First-principles data

| formula | case | theory | remark | result |
|---|---|---|---|---|
| amorphous InGaZnO4 of low density (4.75 g/cm³) | Zn atom (bonded to 4 O; 3.80 Å from the defect) at an O vacancy holding two H (charge 0; as two H on metals; the missing O was bonded to 2 In and 1 Ga; nearest metals Ga at 1.7 Å, In at 2.0 Å, In at 2.4 Å, Ga at 3.3 Å and Zn at 3.8 Å) | r2SCAN | such values missed their lab check; a learned potential made the glass | QCC C_Q for Zn-67 -26.8 MHz; asymmetry parameter η of the electric field gradient tensor 0.78 |
| amorphous In-Ga-Zn-O (In:Ga:Zn = 1:4:1) | O atom (bonded to 2 Ga and 1 Zn; 3.28 Å from the defect) at interstitial H (charge -1; as a hydroxyl; nearest metals Ga at 2.4 Å, In at 2.4 Å, Ga at 2.6 Å, Ga at 2.7 Å and Ga at 3.3 Å) | LAK on r2SCAN geometries | such values missed their lab check; a learned potential made the glass; metals trap two of the electrons, and in HSE06 such forms are almost never as stable as charge +1; includes a lasting rearrangement of the glass; the sign means little, as η is near 1 | ¹⁷O NMR quadrupolar coupling parameter C_Q 3.22 MHz |
| Sc-substituted wurtzite AlN (25% cation-site substitution) | stress-free, one quasi-random Al36Sc12N48 cell | r2SCAN+rVV10 | - | longitudinal bulk acoustic wave velocity along the c axis, open circuit 9.38 km s⁻¹ |
| the gas-phase reaction MoOF4 + SiH(OSiH3)3 → MoH(O)F3 + SiF(OSiH3)3 | second reactant: a molecular model of a hydride; surface modeled: silica | transition-state theory with Eckart tunneling on ωB97M-V//ωB97X-D3(BJ) (ωB97X-V for some structures) | not checked against measurements; part of the path wasn't followed, so the barrier may be higher | log10(k_∞/cm³ molecule⁻¹ s⁻¹) at 100 °C -24.2; log10(k_∞/cm³ molecule⁻¹ s⁻¹) at 200 °C -22.3; log10(k_∞/cm³ molecule⁻¹ s⁻¹) at 300 °C -21.1; log10(k_∞/cm³ molecule⁻¹ s⁻¹) at 400 °C -20.2 |
| SiF3CH3 adsorbed on Si-terminated CoSi2(111) | - | optB88-vdW//rev-vdW-DF2 | the same calculation in rev-vdW-DF2 missed its lab check | adsorbate binding energy (negative = attractive) -0.36 eV; formation energy (gas-phase reference states: CH4, SiH4, HF, H2) -4.38 eV |
| aqueous-phase reaction of HF and H3O⁺ with the Si cluster model Si(SiH3)(OH)2-SiH3 that breaks the Si–Si bond | 3 further explicit waters, etchant at 1 mol/L, its parts already together, associative path | ωB97M-V/C-PCM//B3LYP-D4 | this method missed its lab check | Gibbs free energy of the reactant complex relative to the separated reactants at 25 °C 25.1 kJ mol⁻¹; Gibbs free energy of the first transition state (Si-F bond formation and H transfer) relative to the separated reactants at 25 °C 91.1 kJ mol⁻¹; Gibbs free energy of the intermediate (adduct) relative to the separated reactants at 25 °C 80.3 kJ mol⁻¹; ΔG(25 °C) for separated reactants → TS2 (2 H transfers accompanying Si–Si cleavage) 113.0 kJ mol⁻¹; Gibbs free energy of the product complex relative to the separated reactants at 25 °C -109.8 kJ mol⁻¹ |
| SiHCl3* → SiCl3* + H* step on the Si-terminated IrSi(011) slab (axes b < a < c) | - | RPBE//rev-vdW-DF2 | the reactant is unbound in this method, so this means little | forward barrier E_a,fwd, referenced to the adsorbed reactant 0.15 eV |
| an isolated pair of neutral K and Mn atoms | lowest electronic state found, relative to the separate atoms | scalar-relativistic PBE0 | not checked against measurements | interaction potential at an internuclear distance of 0.2 Å 9057.3 eV; interaction potential at an internuclear distance of 0.25 Å 5667.3 eV; interaction potential at an internuclear distance of 0.3 Å 3701.9 eV; interaction potential at an internuclear distance of 0.35 Å 2489.8 eV; interaction potential at an internuclear distance of 0.4 Å 1729.5 eV; interaction potential at an internuclear distance of 0.45 Å 1245.2 eV |
| sphalerite-type GaN with Gd occupying 16.7% of the cation sublattice | stress-free, one quasi-random Ga40Gd8N48 cell | HSE06 on r2SCAN+rVV10 geometries | this method missed its lab check; 4f levels left out | calculated electronic band gap (counting any defect levels) 3.00 eV |
| oxidation of the silicon model compound Si(SiH3)2F–H at the Si–H bond with HO2⁻ in water | 3 further explicit waters, etchant at 1 mol/L, multistep oxidation | DLPNO-CCSD(T)/CBS//B3LYP-D4 plus ωB97M-V/SMD solvation | this method missed its lab check; no saddle was found, so a constrained structure stands in for it | ΔG_TS1 relative to the sum of the isolated reactants (Si–O bond making, T = 25 °C) 18.8 kJ mol⁻¹ |
| orthorhombic Hf0.5Zr0.5O2(100) slab supported on non-crystalline SiO2 | O atom (bonded to 2 Zr at 2.06 to 2.23 Å and 2 Hf at 2.26 to 2.35 Å; 2.2 Å from the defect's centre; 2.4 Å into the orthorhombic Hf0.5Zr0.5O2 from the interface) at an O vacancy (charge +1; spin moment 1 μB; 3.0 Å into the orthorhombic Hf0.5Zr0.5O2 from the interface) in a stack | HSE06 | one small model of the interface; the alloy is an ordered stand-in | IAO atomic charge of oxygen in the electronic ground state -0.81 e |
| sinoite (disilicon dinitride oxide) | substitutional Zn on the Si site (Zn_Si), net spin 2 μB at charge 0 and 1 μB at charge -1, in a metastable form at charge -1 | HSE06 | the carrier changes its orbital on the way; from an extrapolated curve; such barriers missed their lab check, and real ones can be far lower | classical activation energy for hole capture at charge -1, from the CC diagram 0.09 eV |
| isolated neutral Kr–Te diatomic system | lowest electronic state found, relative to the separate atoms | scalar-relativistic MP2 | not checked against measurements | interaction potential at an internuclear distance of 0.4 Å 5238.3 eV; interaction potential at an internuclear distance of 0.45 Å 3708.6 eV; interaction potential at an internuclear distance of 0.5 Å 2716.4 eV; interaction potential at an internuclear distance of 0.6 Å 1569.8 eV; interaction potential at an internuclear distance of 0.7 Å 951.6 eV; interaction potential at an internuclear distance of 0.8 Å 579.8 eV |
| corundum (aluminum(III) oxide) | substitutional P on the Al site (P_Al), charge -2, P relaxed off the site | r2SCAN | - | distance r(P–O) to the 3 nearest O atoms adjacent to P or to its site before relaxation 1.93 Å; longitudinal force constant between P and each of the 3 nearest O atoms neighboring it or its starting site 2.5 eV/Å²; P–O distance (4th to 6th nearest O among the neighbors of P and of its initial site) 2.82 Å; k_stretch(P–O) for the 4th–6th closest O to P among those adjacent to it or to its initial site 1.4 eV/Å² |
| amorphous SiO2 with 4.1 OH per 100 Å² of surface | reaction [C6H14Si]H* + RuO4 → [C6H14Si]ORuO2(OH)* at a full inhibitor layer of butyl(dimethylamino)dimethylsilane (bound by SiMe2(nBu)(NMe2) + H* → SiC6H15* + C2H7N; 2.1 per nm²), less one molecule per cell,, 1.45 nm² cell | r2SCAN+rVV10 | one patch of a glass that a learned potential made; the slab has a lower form | QTAIM charge of the reacting C atom at the transition state -0.77 e; QTAIM charge of the reacting H atom at the transition state 0.38 e |
| isolated neutral Pd–Lu diatomic system | lowest electronic state found, relative to the separate atoms | scalar-relativistic Hartree-Fock | not checked against measurements | interaction potential at an internuclear distance of 0.8 Å 625.5 eV; interaction potential at an internuclear distance of 0.9 Å 368.1 eV; interaction potential at an internuclear distance of 1 Å 221.2 eV; interaction potential at an internuclear distance of 1.1 Å 135.8 eV; interaction potential at an internuclear distance of 1.2 Å 84.40 eV; interaction potential at an internuclear distance of 1.3 Å 52.59 eV |